## triclinic PbBi4Mg2Ti3O15 (P1, triclinic)
r2SCAN with the gap of HSE06, with independent particles results
highest principal refractive index at 450 nm: 2.42

## Tl3AsSe3 (R3m)
HSE06 results
calculated least direct gap: 1.39 eV
lab value: band gap 1.3 eV

## beta-NaFeO2-type LiInSe2
a switching path (energies and Berry phases in r2SCAN+rVV10) results
ideal switching field: 100.8 MV/cm

## trigonal Nb6V3O11 (P-3m1, trigonal)
r2SCAN+U results
remark: the magnetic order is undecided
largest atomic moment: 2.12 μB
magnetisation: 0.00 T
size of the spin polarisation at Fermi level: 0.00 %
lead of parallel spins over the best other order: -34 meV per magnetic atom

## tetragonal ordered Cd0.5Zn0.5Br2 (I41cd, tetragonal)
HSE06 results
calculated least direct gap: 4.14 eV

## cubic AgZn3 (Pm-3m, cubic), (211)-oriented surface
r2SCAN results
surface energy: 0.8 J/m2

## orthorhombic KBaBiUO7 (Ama2, orthorhombic)
strained cells' levels (r2SCAN, without spin-orbit coupling) results
electrons' deformation potential: 2.5 eV

## monoclinic Ac2Ge2O7 (P21/c, monoclinic), (10-1)-oriented surface
r2SCAN results
surface energy: 0.7 J/m2

## Bi3NbO7 (C2221)
HSE06 results
volume: 15 Å³/atom

## epsilon-TiO, temperature: 300
Boltzmann equation in PET-OMat, on a structure that the potential relaxed and DFT didn't results
remark: without scattering by electrons or spins; metallic, and in good metals electrons carry most of the heat; the lattice part leaves out scattering by electrons, so may be too high
lattice thermal conductivity along b at 300 K by the Boltzmann equation in a learned potential: 41.59 W/(m K)
lattice thermal conductivity along c at 300 K by the Boltzmann equation in a learned potential: 55.35 W/(m K)
lab value: TiO (cubic NaCl type, Fm-3m): thermal conductivity 11 W/(m K)

## corundum-type Mg4Ta2O9 (P-3c1, trigonal)
DD-RSH-CAM with spin-orbit coupling results
calculated band gap: 7.6 eV

## triclinic Ca2(O2)F2 (P-1, triclinic)
r2SCAN+rVV10 results
magnetic moment: 0.0 μB/atom

## hexagonal SrMg3Ga2 (P6/mmm, hexagonal)
r2SCAN results
width of the hyperbolic range of photon energy: 0.00 eV
chroma C*: 4
lightness L*: 85
redness a*: 2
yellowness b*: 4
least plasma energy over polarisations: 5.06 eV

## rhombohedral RbY4BiTe4 (R3m, rhombohedral), spin-orbit: if heavy
the Boltzmann equation for a metal (on r2SCAN's electron-phonon coupling, with PBEsol's spin-orbit correction) results
phonon-limited resistivity at 300 K in r2SCAN, with any correction for spin-orbit coupling: 67.42 μΩ cm
phonon-limited resistivity at 300 K along the best direction: 45.26 μΩ cm
ratio of the highest to the lowest resistivity by direction: 70.41
mean free path of electrons at 300 K in r2SCAN, with any correction for spin-orbit coupling: 4.8 nm
Drude lifetime of the electrons at 300 K in r2SCAN, with any correction for spin-orbit coupling: 8.5 fs
resistivity at 300 K of a square wire 8 nm wide in r2SCAN, with any correction for spin-orbit coupling: 61.2 μΩ cm

## CuGe2 (Fm-3m), (210) surface
r2SCAN results
work function: 4.4 eV

## triclinic Ba3SrGa3Al3O12Te (P1, triclinic)
HSE06 results
calculated band gap: 3.3 eV